Calculated properties

When K2CuAs [Cmcm] is calculated with r2SCAN, the computed direct band gap is 1.46 eV.